Computed values

crystal & symmetry & functional & remark & result & experimental value \\
\hline
P4/nmm SnO(001) on I-4 Cu2ZnSnS4(100) & - & r²SCAN+rVV10 with HSE06 band edges & - & ΔE_v (film relative to the substrate) 0.418 eV; ΔE_c (film relative to the substrate) -0.669 eV & - \\
BiVO₄ (010) (Pbcn)/HfO₂ (010) (Pbca) & - & r²SCAN+rVV10 & - & work of separation W_sep 2.10 J/m²; shortest interatomic distance across the interface 2.12 Å; interfacial dipole shift -0.0931 eV & - \\
YGe (001) (Cmcm)/InGaN₂ (010) (Pmc2₁) [wurtzite (10-10)] & - & r²SCAN+rVV10 & this method failed a lab check: work of separation & work of separation W_sep 2.64 J/m² & - \\
NdMg₂ (100) (Fd3̄m)/RuO₂ (110) (P4₂/mnm) & - & r²SCAN+rVV10 & - & work of separation W_sep 4.18 J/m²; shortest interatomic distance across the interface 1.95 Å; work function of the film minus that of the substrate -2.39 eV & - \\
C2/c Cu6Sn5(001) on P4/mmm FePt(100) & - & r²SCAN+rVV10 & - & work of separation W_sep 3.41 J/m²; shortest interatomic distance across the interface 2.52 Å; work function of the film minus that of the substrate -0.125 eV & - \\
MgSe/CdSe (substrate: CdS₀.₃₇₅Se₀.₆₂₅(001)) & - & HSE06 with spin–orbit coupling & - & ΔE_c (second layer relative to the first layer) -1.28 eV; ΔE_v (first layer relative to the second layer) -0.804 eV; calculated band gap of the first layer 3.44 eV; calculated band gap of the second layer 1.36 eV & - \\
MgTiO₃ (0001) (R3̄)/CdSe (0001)B (P6₃mc), fit 2 & - & r²SCAN+rVV10 with HSE06 band edges & - & ΔE_v (film relative to the substrate) -1.22 eV; ΔE_c (film relative to the substrate) 2.59 eV & - \\
WC (101̄0) (P6̄m2)/TiO₂ (100) (P4₂/mnm) & - & r²SCAN+rVV10 & - & shortest interatomic distance across the interface 2.15 Å; interfacial dipole shift -0.557 eV & - \\
Al₀.₅Be₀.₅O₁.₀₇N₀.₁₂/GaN insulator-semiconductor interface & - & r2SCAN & a learned potential made the glass & mass density of the insulator 2.64 g/cm^3; optical dielectric constant of the insulator 2.74 & - \\
NbC (100) (Fm3̄m)/Zr (101̄0) (P6₃/mmc) & - & r²SCAN+rVV10 & - & work of separation W_sep 3.79 J/m²; shortest interatomic distance across the interface 2.22 Å; work function of the film minus that of the substrate -0.0454 eV & - \\
CdPSe₃/ZrNCl vdW heterojunction & - & r²SCAN+rVV10 with HSE06 band edges & - & ΔE_c (top layer relative to the bottom layer) 0.673 eV & - \\
CdS (110) (F4̄3m)/KH (110) (Fm3̄m), fit 3 & - & r²SCAN+rVV10 with HSE06 band edges & - & ΔE_v (film relative to the substrate) 1.07 eV; ΔE_c (film relative to the substrate) -1.33 eV & - \\
CaO₂ (001) (I4/mmm)/BN (0001) (P6₃/mmc) & - & r²SCAN+rVV10 with HSE06 band edges & - & ΔE_v (film relative to the substrate) 0.127 eV; ΔE_c (film relative to the substrate) -0.280 eV & - \\
NdAlO₃ (112̄0) (R3̄c)/Si (110) (Fd3̄m), fit 2 & - & r²SCAN+rVV10 & - & work of separation W_sep 1.91 J/m²; shortest interatomic distance across the interface 1.76 Å; interfacial dipole shift -1.64 eV & - \\
NbAs (101) (I4₁md)/Au (111) (Fm3̄m), fit 2 & - & r²SCAN+rVV10 & - & work of separation W_sep 2.19 J/m²; shortest interatomic distance across the interface 2.47 Å; work function of the film minus that of the substrate -0.928 eV & - \\
half-Heusler ScPtSb & F-43m & r2SCAN & - & enthalpy of formation -1.31 eV/atom & - \\
TaN (101̄1) (P6̄2m)/NaNO₃ (101̄1) (R3̄c) & - & r²SCAN+rVV10 & - & shortest interatomic distance across the interface 1.77 Å; interfacial dipole shift -0.237 eV & - \\
CaCu₂O₂ & I4₁/amd, tetragonal & r2SCAN & - & magnetization M 0.00 μ_B/atom & - \\
V₂AlC (0001) (P6₃/mmc)/NbB (001) (Cmcm) & - & r²SCAN+rVV10 & - & work of separation W_sep 4.54 J/m²; shortest interatomic distance across the interface 2.16 Å; work function of the film minus that of the substrate 1.44 eV & - \\
Mo₃Ga (100) (Pm3̄n)/NbN (100) (Fm3̄m) & - & r²SCAN+rVV10 & - & work of separation W_sep 2.84 J/m²; shortest interatomic distance across the interface 2.10 Å; work function of the film minus that of the substrate 0.976 eV & - \\
Fm-3m NbN(100) on F-43m NbRuSb(100) & - & r²SCAN+rVV10 & - & shortest interatomic distance across the interface 2.02 Å; interfacial dipole shift -0.612 eV & - \\
P6/mmm TaB2(0001) on Pm-3m HfIr3(111) & - & r²SCAN+rVV10 & - & work of separation W_sep 5.85 J/m²; shortest interatomic distance across the interface 2.50 Å; work function of the film minus that of the substrate -0.0312 eV & - \\
GaAs/AlₓGa₁₋ₓAs (x = 0.75) (substrate: GaAs(110)) & - & HSE06 with spin–orbit coupling & - & ΔE_c (second layer relative to the first layer) 0.219 eV; ΔE_v (first layer relative to the second layer) 0.431 eV; calculated band gap of the first layer 1.30 eV; calculated band gap of the second layer 1.95 eV & - \\
MoSeS on MoSeTe & - & r²SCAN+rVV10 & - & interface binding energy 17.8 meV/Å²; d_int 3.65 Å; dipole-induced potential step at the interface 0.166 eV & - \\
SrO (100) (Fm3̄m)/KLaO₂ (101̄4) (R3̄m) & - & r²SCAN+rVV10 with HSE06 band edges & - & ΔE_v (film relative to the substrate) -0.0747 eV; ΔE_c (film relative to the substrate) -0.430 eV & - \\
I41md NbAs(103) on P-4m2 AlGaAs2(100) [zincblende (110)], fit 2 & - & r²SCAN+rVV10 with HSE06 band edges & this method failed a lab check: a barrier's change between two metals on one substrate & E_c − E_F at the interface 0.979 eV; E_F − E_v at the interface 0.771 eV & - \\
InN₂Zr₃ & P6₃/mmc, hexagonal & r2SCAN & - & magnetization M 0.00 μ_B/atom & - \\
AlSb (111)B (F4̄3m)/BaMg₂As₂ (0001) (P3̄m1), fit 2 & - & r²SCAN+rVV10 with HSE06 band edges & - & ΔE_v (film relative to the substrate) -0.280 eV; ΔE_c (film relative to the substrate) -0.300 eV & - \\
TiN (100) (Fm3̄m)/AgInTe₂ (110) (I4̄2d), fit 3 & - & r²SCAN+rVV10 & this method failed a lab check: work of separation & work of separation W_sep 0.711 J/m² & - \\
Fm-3m Li3Sb(110) on P-4m2 AlInP2(112) [zincblende (110)] & - & r²SCAN+rVV10 & - & work of separation W_sep 0.963 J/m²; shortest interatomic distance across the interface 2.52 Å; interfacial dipole shift -0.231 eV & - \\
Si/Ge on Si0.53125Ge0.46875(001) & - & HSE06 with spin–orbit coupling & - & ΔE_c (second layer relative to the first layer) 0.665 eV; ΔE_v (first layer relative to the second layer) -0.803 eV; calculated band gap of the first layer 0.814 eV; calculated band gap of the second layer 0.676 eV & the interface of Ge with Si: conduction band offset 0.16 eV (Si's edge is the higher, average over several interfaces, amorphous or crystalline overlayers, photoemission); the interface of Si with Ge: valence band offset 0.83 eV (in size, film, Ge pseudomorphically strained on Si, X-ray photoelectron spectroscopy) \\
Pd(001) on SiO2(0001) (quartz structure) & - & r²SCAN+rVV10 with HSE06 band edges & - & E_c − E_F at the interface 2.75 eV & Pd on SiO2 (amorphous): Schottky barrier for electrons 4.2 eV (film) \\